## tetragonal CaSiO3 perovskite (I4/mcm)
the RPA on formation and cohesion (on r2SCAN's orbitals) results
formation energy E_f at the RPA level: -3.13 eV per atom
atomisation energy per atom within the random phase approximation (RPA): 5.80 eV per atom
lab value: CaSiO3 (wollastonite, P-1): formation enthalpy = -3.388 eV/atom (298 K)